Simulation summary

Calculations on substitutional As on the Ga site in zinc-blende gallium phosphide [F4̄3m, No. 216] (q = +2, defect density 1×10²⁰ cm⁻³, without phonon-carrier scattering) with r²SCAN + T-matrix and Boltzmann transport (remark: this method missed its lab check on dopants that give free carriers; the defect's scattering is probably a little low) yield a reduction of the lattice thermal conductivity at 300 K of 22 % and an added thermal resistivity at 300 K of 2.8 m K/kW.
Calculations on MoOCl₄ on clean W(110) (coverage 0.88 per nm², reacted: split into MoCl2 (on W), O (on W) and 2 × Cl (on W), 1 Mo-O and 2 Mo-Cl bonds opened) with rev-vdW-DF2 yield a shortest bond from adsorbate Mo to surface W of 2.45 Å.
Calculations on dissociative electron attachment to gas-phase PbBr₃ yielding Br⁻ and PbBr₂ with ωB97M-V//ωB97X-D3(BJ) (remark: not checked against measurements) yield a thermochemical threshold energy at 0 K of -2.46 eV.
With ωB97M-V//r²SCAN+rVV10, we obtain for H2 adsorbed on a full inhibitor layer of acetylacetone (enol) (bound by Hacac + OH* → C5H7O2* + H2O; 3.3 per nm²) on amorphous HfO2 with 6.7 OH per nm² (1.19 nm² cell) (remark: r2SCAN+rVV10 missed its lab check on layers' densities and losses; one patch of a glass that a learned potential made) a molecular adsorption energy (negative if bound) of -0.19 eV.
With optB88-vdW//rev-vdW-DF2, we obtain for CH₂CCHCCH₂/NiSi(010) (Ni/Si-terminated, axis convention b < a < c) (remark: the same calculation in rev-vdW-DF2 missed its lab check) a formation energy (against CH4(g) and H2(g)) of 4.32 eV.
With optB88-vdW on rev-vdW-DF2 geometries, we obtain for an ordered monolayer of the phosphonic acid C2H7O3P (R-PO(OH)2 → RPO3H* + H*, R = ethyl, H* on a surface anion) on pristine (001) facet of monoclinic-phase WO₃ (remark: this kind of calculation missed its lab check; at one density or more, protons moved, so the layer isn't quite the equation's product) a packing density with the lowest energy per molecule (out of 1.84 and 3.69) of 3.69 molecules/nm².
Calculations on one impact of a neutral 50 eV Ar atom on Si(100)-(2×1), with one Cl on each dimer atom (incident at 75° from the normal, on a line that passes 1.52 Å from Cl 1.9 Å above the top and 0.90 Å from Cl 1.9 Å above the top, slab at 0 K) with r²SCAN molecular dynamics (remark: not checked against measurements; one trajectory, not a mean) yield a number of the slab's bonds left broken of 0.00.
With RPBE//rev-vdW-DF2, we obtain for c-C5H5(a) + O(a) → c-[CCHCHCHCH](a) + OH(a) on Ni(111) (remark: not checked against measurements) a reaction energy (each species adsorbed separately) of 0.92 eV.
Calculations on an In atom (bonded to 4 O at 2.04 to 2.09 Å) in amorphous InGaZnO₄ with a low mass density of 5.24 g cm⁻³ (pristine structure from quench run 3) with DFT (r2SCAN) (remark: such values missed their lab check, which had only other elements; a learned potential made the glass) yield a quadrupole coupling C_Q of ¹¹⁵In of 221 MHz and a field-gradient asymmetry η of 0.40.
Calculations on the reaction OH* + EtSH → SEt* + H2O (surface group's replacement) on OH-terminated α-cristobalite SiO₂(101), 4.9 single SiOH/nm² (1.63 nm² supercell) with transition-state theory on r²SCAN+rVV10 (remark: not checked against measurements) yield a log10 of the rate of crossing the barrier in s⁻¹ (from the gas at 1 Torr, per free site, 100 °C) of -12.9, a log10 of the rate of crossing the barrier in s⁻¹ (from the gas at 1 Torr, per free site, 200 °C) of -10.1, a log10 of the rate of crossing the barrier in s⁻¹ (from the gas at 1 Torr, per free site, 300 °C) of -8.2, a log10 of the rate of crossing the barrier in s⁻¹ (from the gas at 1 Torr, per free site, 400 °C) of -6.9, a log10 of the rate constant of crossing the barrier in s⁻¹ (from the adsorbed state, 100 °C) of -8.8 and a log10 of the rate constant of crossing the barrier in s⁻¹ (from the adsorbed state, 200 °C) of -4.4.
Calculations on substitutional F on the C site in zinc-blende silicon carbide (ground-state structure at each charge state q) with hybrid DFT (HSE06) (remark: not checked against measurements) yield a transition level above valence band (+2/+1) of 1.20 eV, a pressure coefficient of the transition level's height above the valence band (+2/+1) of -4 meV/GPa and a pressure coefficient of the transition level's depth below the conduction band (+2/+1) of 2 meV/GPa.
With BEEF-vdW + harmonic transition-state theory on rescaled rev-vdW-DF2 geometries and vibrations, we obtain for near-surface diffusion of H deeper into Al/Rh-terminated RhAl(110) (1.3 × 10¹⁴ H atoms/cm², from the preferred subsurface site in the top 2.15 Å to the preferred site 2.15–4.3 Å deep, tunneling not included) (remark: not checked against measurements) a log10 of the rate constant in s⁻¹ (200 °C) of 7.1, a log10 of the rate constant in s⁻¹ (300 °C) of 8.2 and a log10 of the rate constant in s⁻¹ (400 °C) of 8.9.
With rev-vdW-DF2, we obtain for a pseudomorphic Ru overlayer on V(100) (remark: the same calculation in r2SCAN+rVV10 missed its lab check on wetting) an energy per atom to add monolayer 1 from the unstrained bulk metal (negative if it wets) of -0.71 eV, an energy per atom to add monolayer 2 from the unstrained bulk metal of 1.05 eV, an energy per atom to add monolayer 3 from the unstrained bulk metal of 0.20 eV, a change in surface energy from the first monolayer, against the bulk metal of -1.28 J/m², a binding energy per atom of the first monolayer against free atoms (positive if bound) of 7.87 eV and an energy per atom to bury the first monolayer under the substrate's top layer of 0.09 eV.
With r²SCAN+rVV10, we obtain for an isolated Ni adatom on the bare AlN(101̄0) surface (remark: functionals disagree on its spin) a distance to the nearest N atom (at its lowest site) of 2.05 Å, a height above the clean surface's outermost atom (at its lowest site) of 1.36 Å, a Bader charge (at its lowest site) of -0.06 e and a magnitude of its Hirshfeld spin moment (at its lowest site) of 1.42 μB.
Calculations on tetrakis(dimethylamido)hafnium adsorbed on a full inhibitor layer of (dimethylamino)trimethylsilane (bound by SiMe3(NMe2) → SiC5H14N* + ½ H2; 1.8 per nm²), less one molecule per cell, on bare Pt(111) (1.67 nm² cell, gas at 10 Pa) with transition-state theory on rev-vdW-DF2//r²SCAN+rVV10 (remark: not checked against measurements; with estimated vibrations) yield a log10 of the equilibrium fractional coverage by the intact molecule, ignoring reactions (250 °C) of 0.0.
Calculations on the reaction OMe* + H* → MeOH (ligand's removal by adsorbed hydrogen; following MeOH → OMe* + H*) on unpassivated Rh(111) surface (0.99 nm² supercell) with r²SCAN+rVV10 (remark: r2SCAN+rVV10's magnetism here may be an artefact) yield a H-O distance at the transition state (a bond that the reaction forms) of 1.53 Å, a H-Rh distance at the transition state (a bond that the reaction breaks, shortest of 3) of 1.69 Å, a H-Rh distance at the transition state (a bond that the reaction breaks, longest of 3) of 2.54 Å, a O-Rh distance at the transition state (a bond that the reaction breaks, shortest of 3) of 2.05 Å, a O-Rh distance at the transition state (a bond that the reaction breaks, longest of 3) of 3.67 Å and a lower bound on the transition state's imaginary frequency of 646 cm-1.